Calculated properties

Crystal; Symmetry; System; Method; Remark; Result
NbAl3; I4/mmm; molybdenum substituting for niobium (Mo(Nb)), rich limits set by the pure elements or spontaneous vacancies, ignoring other compounds; RPBE on r²SCAN geometries; not checked against measurements; "solution energy (Nb-rich, Mo from bulk Mo) 0.46 eV; solution energy (Al-rich, Mo from bulk Mo) -1.21 eV"
adsorbate-free W(110); -; "O atom (bonded to C, and to W of the surface; one of 2 alike) of intact adsorbed tricarbonyl(1,3-cyclohexadiene)ruthenium, coverage 0.88 per nm²"; r²SCAN ΔSCF on r²SCAN+rVV10 geometries; "its lab check passed, but had no case like this; partly dissociated, with a bond stretched by over 18%"; core-level O 1s binding energy (from the Fermi level, calibrated to one measured line) 530.73 eV
aqueous-phase Si–N bond breaking by HF in silicon nitride modeled by the SiF3-N(SiH3)2 cluster; -; 1 further explicit water, etchant at 1 mol/L, associative path; r²SCAN-D4/SMD//B3LYP-D4; "this method missed its lab check; ωB97M-V's Si-N barriers are far below those from measured etch rates"; "Gibbs energy barrier at 25 °C (largest rise from the reactants or any minimum reached first) 56.2 kJ/mol; log10 of the Eyring rate per bond in s⁻¹ (25 °C, 1 mol/L of etchant) 2.9"
HfO2; -; O recoil, monoclinic baddeleyite structure, axes a < b < c, β = 99°, bonded to 4 Hf, 192-atom cell at 0 K, kicked along [-0.2 -0.29 -1], 33° from pointing at a bonded neighbour, on a line that passes 0.9 Å from the O atom 2.5 Å ahead; r²SCAN molecular dynamics; -; "farthest excursion of the struck atom (after a recoil of 11.9 eV) 1.19 Å; farthest excursion of the struck atom (after a recoil of 17.2 eV) 1.62 Å; farthest excursion of the struck atom (after a recoil of 20.6 eV) 1.98 Å; farthest excursion of the struck atom (after a recoil of 24.8 eV) 3.03 Å; farthest excursion of the struck atom (after a recoil of 29.7 eV) 4.48 Å; farthest excursion of the struck atom (after a recoil of 35.7 eV) 4.76 Å"